First-principles data

We ran a collision-limit estimate on r2SCAN-D4//PBE0-D3(BJ) on the gas-phase reaction GeH3(NMe2) → GeH3 + NMe2 (remark: not checked against measurements) and found that its log10 of an upper bound on the high-pressure rate constant in s⁻¹ (200 °C) is -10.7, its log10 of an upper bound on the high-pressure rate constant in s⁻¹ (300 °C) is -5.6 and its log10 of an upper bound on the high-pressure rate constant in s⁻¹ (400 °C) is -2.1.
We ran a collision-limit estimate on r2SCAN-D4//PBE0-D3(BJ) on the gas-phase reaction Hf(CF3)Cl3 → HfCl3 + CF3 (remark: not checked against measurements) and found that its log10 of an upper bound on the high-pressure rate constant in s⁻¹ (200 °C) is -12.1, its log10 of an upper bound on the high-pressure rate constant in s⁻¹ (300 °C) is -6.7 and its log10 of an upper bound on the high-pressure rate constant in s⁻¹ (400 °C) is -2.9.
We ran a collision-limit estimate on CCSD(T)//PBE0-D3(BJ) on the gas-phase reaction ZnH(SH) → ZnH + SH (remark: not checked against measurements) and found that its log10 of an upper bound on the high-pressure rate constant in s⁻¹ (200 °C) is -23.8, its log10 of an upper bound on the high-pressure rate constant in s⁻¹ (300 °C) is -16.7 and its log10 of an upper bound on the high-pressure rate constant in s⁻¹ (400 °C) is -11.8.
We ran a collision-limit estimate on r2SCAN-D4//PBE0-D3(BJ) on the gas-phase reaction InH2(nPr) → InH2 + nPr (remark: not checked against measurements) and found that its log10 of an upper bound on the high-pressure rate constant in s⁻¹ (200 °C) is -6.2, its log10 of an upper bound on the high-pressure rate constant in s⁻¹ (300 °C) is -1.9 and its log10 of an upper bound on the high-pressure rate constant in s⁻¹ (400 °C) is 1.1.
We ran a collision-limit estimate on ωB97M-V//PBE0-D3(BJ) on the gas-phase reaction In(SH)3 → In(SH)2 + SH (remark: not checked against measurements) and found that its log10 of an upper bound on the high-pressure rate constant in s⁻¹ (200 °C) is -15.4, its log10 of an upper bound on the high-pressure rate constant in s⁻¹ (300 °C) is -9.5 and its log10 of an upper bound on the high-pressure rate constant in s⁻¹ (400 °C) is -5.4.
We ran a collision-limit estimate on PBE0-D3(BJ) on the gas-phase reaction AlH3(NCMe) → AlH3 + MeCN (NCMe: acetonitrile) (remark: not checked against measurements) and found that its log10 of an upper bound on the high-pressure rate constant in s⁻¹ (200 °C) is 6.5, its log10 of an upper bound on the high-pressure rate constant in s⁻¹ (300 °C) is 8.3 and its log10 of an upper bound on the high-pressure rate constant in s⁻¹ (400 °C) is 9.5.
We ran a collision-limit estimate on CCSD(T)//PBE0-D3(BJ) on the gas-phase reaction Mo(CO)5(PMe3) → Mo(CO)5 + PMe3 (remark: not checked against measurements) and found that its log10 of an upper bound on the high-pressure rate constant in s⁻¹ (200 °C) is -3.9, its log10 of an upper bound on the high-pressure rate constant in s⁻¹ (300 °C) is -0.1 and its log10 of an upper bound on the high-pressure rate constant in s⁻¹ (400 °C) is 2.6.
We ran a collision-limit estimate on ωB97M(2)//PBE0-D3(BJ) on the gas-phase reaction ScCp2(NEtMe) → ScCp2 + NEtMe (remark: not checked against measurements) and found that its log10 of an upper bound on the high-pressure rate constant in s⁻¹ (200 °C) is -15.1, its log10 of an upper bound on the high-pressure rate constant in s⁻¹ (300 °C) is -8.9 and its log10 of an upper bound on the high-pressure rate constant in s⁻¹ (400 °C) is -4.5.
We ran a collision-limit estimate on ωB97M(2)//PBE0-D3(BJ) on the gas-phase reaction ZnCl(dmp) → ZnCl + dmp (dmp: 3-dimethylaminopropyl) (remark: not checked against measurements) and found that its log10 of an upper bound on the high-pressure rate constant in s⁻¹ (200 °C) is -20.1, its log10 of an upper bound on the high-pressure rate constant in s⁻¹ (300 °C) is -13.1 and its log10 of an upper bound on the high-pressure rate constant in s⁻¹ (400 °C) is -8.3.
When the gas-phase reaction Pb(OEt)2 → Pb(OEt) + OEt is calculated with a collision-limit estimate on r2SCAN-D4//PBE0-D3(BJ) (remark: not checked against measurements), the log10 of an upper bound on the high-pressure rate constant in s⁻¹ (200 °C) is -8.8, the log10 of an upper bound on the high-pressure rate constant in s⁻¹ (300 °C) is -3.7 and the log10 of an upper bound on the high-pressure rate constant in s⁻¹ (400 °C) is -0.2.
We ran a collision-limit estimate on r2SCAN-D4//PBE0-D3(BJ) on the gas-phase reaction Ta(vinyl)F4 → TaF4 + vinyl (remark: not checked against measurements) and found that its log10 of an upper bound on the high-pressure rate constant in s⁻¹ (200 °C) is -15.3, its log10 of an upper bound on the high-pressure rate constant in s⁻¹ (300 °C) is -9.3 and its log10 of an upper bound on the high-pressure rate constant in s⁻¹ (400 °C) is -5.1.
We ran a collision-limit estimate on r2SCAN-D4//PBE0-D3(BJ) on the gas-phase reaction Mo(C4H6)(CO)4 → Mo(CO)4 + butadiene (C4H6: butadiene) (remark: not checked against measurements) and found that its log10 of an upper bound on the high-pressure rate constant in s⁻¹ (200 °C) is -2.3, its log10 of an upper bound on the high-pressure rate constant in s⁻¹ (300 °C) is 1.6 and its log10 of an upper bound on the high-pressure rate constant in s⁻¹ (400 °C) is 4.2.
We ran a collision-limit estimate on ωB97M-V//PBE0-D3(BJ) on the gas-phase reaction ZrF4(NMe3) → ZrF4 + NMe3 (remark: not checked against measurements) and found that its log10 of an upper bound on the high-pressure rate constant in s⁻¹ (200 °C) is 6.0, its log10 of an upper bound on the high-pressure rate constant in s⁻¹ (300 °C) is 8.2 and its log10 of an upper bound on the high-pressure rate constant in s⁻¹ (400 °C) is 9.6.
When the gas-phase reaction MgCpBr → MgCp + Br is calculated with a collision-limit estimate on r2SCAN-D4//PBE0-D3(BJ) (remark: not checked against measurements), the log10 of an upper bound on the high-pressure rate constant in s⁻¹ (200 °C) is -29.0, the log10 of an upper bound on the high-pressure rate constant in s⁻¹ (300 °C) is -21.1 and the log10 of an upper bound on the high-pressure rate constant in s⁻¹ (400 °C) is -15.5.
When the gas-phase reaction SnEtCl3 → SnCl3 + Et is calculated with a collision-limit estimate on ωB97M-V//PBE0-D3(BJ) (remark: not checked against measurements), the log10 of an upper bound on the high-pressure rate constant in s⁻¹ (200 °C) is -10.4, the log10 of an upper bound on the high-pressure rate constant in s⁻¹ (300 °C) is -5.1 and the log10 of an upper bound on the high-pressure rate constant in s⁻¹ (400 °C) is -1.5.
When the gas-phase reaction Si(OMe)3(dmp) → Si(OMe)3 + dmp (dmp: 3-dimethylaminopropyl) is calculated with a collision-limit estimate on CCSD(T)//PBE0-D3(BJ) (remark: not checked against measurements), the log10 of an upper bound on the high-pressure rate constant in s⁻¹ (200 °C) is -22.2, the log10 of an upper bound on the high-pressure rate constant in s⁻¹ (300 °C) is -14.5 and the log10 of an upper bound on the high-pressure rate constant in s⁻¹ (400 °C) is -9.2.
We ran a collision-limit estimate on PBE0-D3(BJ) on the gas-phase reaction Mo(C2H4)(CO)5 → Mo(CO)5 + C2H4 (remark: not checked against measurements) and found that its log10 of an upper bound on the high-pressure rate constant in s⁻¹ (200 °C) is 5.2, its log10 of an upper bound on the high-pressure rate constant in s⁻¹ (300 °C) is 7.4 and its log10 of an upper bound on the high-pressure rate constant in s⁻¹ (400 °C) is 9.0.
When the gas-phase reaction SnCl(OH)3 → SnCl(OH)2 + OH is calculated with a collision-limit estimate on CCSD(T)//PBE0-D3(BJ) (remark: not checked against measurements), the log10 of an upper bound on the high-pressure rate constant in s⁻¹ (200 °C) is -23.2, the log10 of an upper bound on the high-pressure rate constant in s⁻¹ (300 °C) is -16.1 and the log10 of an upper bound on the high-pressure rate constant in s⁻¹ (400 °C) is -11.2.
When the gas-phase reaction MoOF4 → MoF4 + O is calculated with a collision-limit estimate on ωB97M(2)//PBE0-D3(BJ) (remark: not checked against measurements), the log10 of an upper bound on the high-pressure rate constant in s⁻¹ (200 °C) is -47.0, the log10 of an upper bound on the high-pressure rate constant in s⁻¹ (300 °C) is -35.6 and the log10 of an upper bound on the high-pressure rate constant in s⁻¹ (400 °C) is -27.6.
We ran a collision-limit estimate on ωB97M(2)//PBE0-D3(BJ) on the gas-phase reaction SiMe3(NEt2) → SiMe2(NEt2) + Me (remark: not checked against measurements) and found that its log10 of an upper bound on the high-pressure rate constant in s⁻¹ (200 °C) is -23.8, its log10 of an upper bound on the high-pressure rate constant in s⁻¹ (300 °C) is -16.4 and its log10 of an upper bound on the high-pressure rate constant in s⁻¹ (400 °C) is -11.2.
When the gas-phase reaction Mo(CO)5(py) → Mo(CO)5 + pyridine (py: pyridine) is calculated with a collision-limit estimate on r2SCAN-D4//PBE0-D3(BJ) (remark: not checked against measurements), the log10 of an upper bound on the high-pressure rate constant in s⁻¹ (200 °C) is 3.4, the log10 of an upper bound on the high-pressure rate constant in s⁻¹ (300 °C) is 6.1 and the log10 of an upper bound on the high-pressure rate constant in s⁻¹ (400 °C) is 8.0.
We ran a collision-limit estimate on r2SCAN-D4//PBE0-D3(BJ) on the gas-phase reaction SnEt3 → SnEt2 + Et (remark: not checked against measurements) and found that its log10 of an upper bound on the high-pressure rate constant in s⁻¹ (200 °C) is 3.3, its log10 of an upper bound on the high-pressure rate constant in s⁻¹ (300 °C) is 6.2 and its log10 of an upper bound on the high-pressure rate constant in s⁻¹ (400 °C) is 8.1.
We ran a collision-limit estimate on r2SCAN-D4//PBE0-D3(BJ) on the gas-phase reaction SiMe3(NSi2H6) → SiMe3 + NSi2H6 (NSi2H6: disilylamido) (remark: not checked against measurements) and found that its log10 of an upper bound on the high-pressure rate constant in s⁻¹ (200 °C) is -29.5, its log10 of an upper bound on the high-pressure rate constant in s⁻¹ (300 °C) is -20.9 and its log10 of an upper bound on the high-pressure rate constant in s⁻¹ (400 °C) is -14.9.
We ran a collision-limit estimate on PBE0-D3(BJ) on the gas-phase reaction Ta(NEtMe)5 → Ta(NEtMe)4 + NEtMe (remark: not checked against measurements) and found that its log10 of an upper bound on the high-pressure rate constant in s⁻¹ (200 °C) is -6.4, its log10 of an upper bound on the high-pressure rate constant in s⁻¹ (300 °C) is -1.5 and its log10 of an upper bound on the high-pressure rate constant in s⁻¹ (400 °C) is 1.9.
We ran a collision-limit estimate on PBE0-D3(BJ) on the gas-phase reaction Hf(tBu)4 → Hf(tBu)3 + tBu (remark: not checked against measurements; the functionals disagree widely) and found that its log10 of an upper bound on the high-pressure rate constant in s⁻¹ (200 °C) is -8.3, its log10 of an upper bound on the high-pressure rate constant in s⁻¹ (300 °C) is -3.1 and its log10 of an upper bound on the high-pressure rate constant in s⁻¹ (400 °C) is 0.5.
When the gas-phase reaction B(vinyl)Cl2 → BCl2 + vinyl is calculated with a collision-limit estimate on CCSD(T)//PBE0-D3(BJ) (remark: not checked against measurements), the log10 of an upper bound on the high-pressure rate constant in s⁻¹ (200 °C) is -34.0, the log10 of an upper bound on the high-pressure rate constant in s⁻¹ (300 °C) is -24.8 and the log10 of an upper bound on the high-pressure rate constant in s⁻¹ (400 °C) is -18.2.
When the gas-phase reaction SiH3(CF3) → SiH2(CF3) + H is calculated with a collision-limit estimate on ωB97M(2)//PBE0-D3(BJ) (remark: not checked against measurements), the log10 of an upper bound on the high-pressure rate constant in s⁻¹ (200 °C) is -25.9, the log10 of an upper bound on the high-pressure rate constant in s⁻¹ (300 °C) is -18.4 and the log10 of an upper bound on the high-pressure rate constant in s⁻¹ (400 °C) is -13.1.
When the gas-phase reaction AsMe2(SH) → AsMe2 + SH is calculated with a collision-limit estimate on PBE0-D3(BJ) (remark: not checked against measurements), the log10 of an upper bound on the high-pressure rate constant in s⁻¹ (200 °C) is -12.3, the log10 of an upper bound on the high-pressure rate constant in s⁻¹ (300 °C) is -7.1 and the log10 of an upper bound on the high-pressure rate constant in s⁻¹ (400 °C) is -3.5.
We ran a collision-limit estimate on ωB97M(2)//PBE0-D3(BJ) on the gas-phase reaction Ge(SiH3)Cl3 → Ge(SiH3)Cl2 + Cl (remark: not checked against measurements) and found that its log10 of an upper bound on the high-pressure rate constant in s⁻¹ (200 °C) is -24.5, its log10 of an upper bound on the high-pressure rate constant in s⁻¹ (300 °C) is -17.2 and its log10 of an upper bound on the high-pressure rate constant in s⁻¹ (400 °C) is -12.0.
When the gas-phase reaction [LiEt]2 → 2 LiEt is calculated with a collision-limit estimate on CCSD(T)//PBE0-D3(BJ) (remark: not checked against measurements), the log10 of an upper bound on the high-pressure rate constant in s⁻¹ (200 °C) is -3.0, the log10 of an upper bound on the high-pressure rate constant in s⁻¹ (300 °C) is 0.8 and the log10 of an upper bound on the high-pressure rate constant in s⁻¹ (400 °C) is 3.4.
When the gas-phase reaction [Nb(OH)5]2 → 2 Nb(OH)5 is calculated with a collision-limit estimate on PBE0-D3(BJ) (remark: not checked against measurements), the log10 of an upper bound on the high-pressure rate constant in s⁻¹ (200 °C) is 7.8, the log10 of an upper bound on the high-pressure rate constant in s⁻¹ (300 °C) is 10.2 and the log10 of an upper bound on the high-pressure rate constant in s⁻¹ (400 °C) is 11.9.
When the gas-phase reaction CdH → Cd + H is calculated with a collision-limit estimate on r2SCAN-D4//PBE0-D3(BJ) (remark: not checked against measurements), the log10 of an upper bound on the high-pressure rate constant in s⁻¹ (200 °C) is 3.8, the log10 of an upper bound on the high-pressure rate constant in s⁻¹ (300 °C) is 5.7 and the log10 of an upper bound on the high-pressure rate constant in s⁻¹ (400 °C) is 7.0.